Simulation summary

According to r2SCAN with spin–orbit coupling, wurtz-kesterite Ag2ZnSiS4 has a valence spin splitting of 2 meV, a valence spin splitting coefficient α of 0.08 eV Å and a conduction spin splitting of 0.00 meV.